Calculated properties

Within r²SCAN+rVV10, butanethiol adsorbed on Si0.5Ge0.5(100)-(2×1), with one H on each dimer atom (1.22 nm² cell) (remark: one random arrangement of the alloy) is found to have a shortest distance from the molecule's S to the surface's Ge of 3.76 Å.